Simulation summary

| Compound | Symmetry | System | Functional | Mean separation between nearest-neighbor calcium and oxygen atoms [Å] | Mean separation between nearest-neighbor strontium and oxygen atoms [Å] |
|---|---|---|---|---|---|
| Ca0.9Sr0.1MoO4 | I41/a | random alloy | DFT (r2SCAN) | 2.46 | 2.54 |